Calculated properties

formula & space group & functional & result \\
\hline
In$_2$AuRh$_2$ & No. 127 & DFT-r2SCAN & ⟨q$_{Bader}$⟩(Rh) -0.56 e; ⟨q$_{Bader}$⟩(Au) -0.37 e; ⟨q$_{Bader}$⟩(In) 0.75 e \\
Al$_2$AgSc & No. 62 & DFT-r2SCAN & Q$_{LSP}$ (−ε′/ε″) at 633 nm 0.00; solar energy absorption of an opaque layer 40 %; visible transmittance T$_{vis}$ at a film thickness of 10 nm 16 %; hyperbolic bandwidth 0.00 eV; average imaginary part of the interband relative permittivity (800–2500 nm) 40 \\
GaPt$_2$Pd$_4$ & No. 1 & DFT-r2SCAN & V/N 15 Å3/atom \\
Al$_8$Cr$_4$Th & No. 139 & DFT-r2SCAN & Fermi-level DOS projected onto Th 6d orbitals (per eV per Th atom) 0.61; Fermi-level DOS projected onto Th 5f orbitals (per eV per Th atom) 0.20; Fermi-level DOS projected onto Cr 3d orbitals (per eV per Cr atom) 0.48; Fermi-level DOS projected onto Al 3p orbitals (per eV per Al atom) 0.15 \\
C$_5$H$_4$Cl$_2$N$_2$O & No. 33 & r2SCAN+rVV10 & C–H nearest-neighbor distance 1.08 Å; C–N nearest-neighbor distance 1.32 Å; C–O nearest-neighbor distance 1.35 Å; C–Cl nearest-neighbor distance 1.72 Å \\
CePbBa$_2$O$_6$ & No. 148 & DFT-r2SCAN & ⟨q$_{Bader}$⟩(Ba) 1.59 e; ⟨q$_{Bader}$⟩(Pb) 2.10 e; ⟨q$_{Bader}$⟩(Ce) 2.31 e; ⟨q$_{Bader}$⟩(O) -1.27 e \\
BaCe2PdS5 & I4/mcm & DFT-r2SCAN & magnetization M 0.0 Bohr magnetons per atom \\
Al$_9$Cu$_2$Ca & No. 141 & DFT-r2SCAN & hyperbolic bandwidth 0.00 eV; average imaginary part of the interband relative permittivity (800–2500 nm) 96 \\
FeNaBr$_4$ & No. 112 & DFT-HSE06 & calculated smallest direct gap 3.16 eV \\
Au$_4$MgY$_2$La & No. 166 & DFT-r2SCAN & Im ε$_{inter}$ at ħω = 3 eV 7.3; Im ε$_{inter}$ at ħω = 5 eV 6.3 \\
Zn$_3$ScP$_3$ & No. 194 & DFT-r2SCAN & number of 3d electrons per scandium atom in filled states 1.8; occupied Sc 3d band centre relative to the VBM -3.46 eV; number of 3d electrons per zinc atom in filled states 10; occupied Zn 3d band centre relative to the VBM -7.67 eV; number of 3p electrons per phosphorus atom in filled states 4.6; occupied P 3p band centre relative to the VBM -3.36 eV \\
AlRbF$_4$ & No. 123 & DFT-r2SCAN & ab-plane hole mass 5.2 m0; m$_h$* (∥ c) 5.0 m0 \\
SnRh$_5$P & No. 123 & DFT-r2SCAN & real part of the dielectric function at 633 nm 3.8; imaginary dielectric function ε$_2$(633 nm) 22 \\
Ca2YW2O8(AsO4) & I41/a & DFT-r2SCAN & ⟨q$_{Bader}$⟩(Ca) 1.67 e; ⟨q$_{Bader}$⟩(Y) 2.33 e; ⟨q$_{Bader}$⟩(W) 3.03 e; ⟨q$_{Bader}$⟩(As) 2.83 e; ⟨q$_{Bader}$⟩(O) -1.21 e \\
IrCaGe$_2$ & No. 63 & DFT-r2SCAN & reflectance at 450 nm 40 %; reflectance at 550 nm 47 %; reflectance at 633 nm 52 %; reflectance at 650 nm 54 % \\
NpTl$_4$F$_{10}$ & No. 12 & DFT-r2SCAN & formation enthalpy -2.6 eV/atom \\